Computed values

Compound; Space group; System; Functional; Remark; Result
CoCu3Al(110); I4mm, no. 107; 7.5 Å film; r2SCAN; -; "mean density of states in a window of roughly ±0.2 eV centred on EF 0.435 states/eV per atom; degree of spin polarisation around EF -16.84 %; maximum local spin moment 2.032 Bohr magnetons"
TiMnFeAl; F-43m; -; r2SCAN; doubtful; "mean density of states in a window of roughly ±0.2 eV centred on EF 0.598 states/eV per atom; Fermi-surface average of vF 3.439 10⁵ m/s; degree of spin polarisation around EF -9.23 %; maximum local spin moment 3.041 Bohr magnetons"
CaLaCuGa; F-43m; (110) surface, 12.8 Å film; r2SCAN; -; mean density of states in a window of roughly ±0.2 eV centred on EF 0.686 states/eV per atom
WCu4Al3; P4/mmm; (110) surface, 3.9 Å film; PBEsol; -; mean density of states in a window of roughly ±0.2 eV centred on EF 0.403 states/eV per atom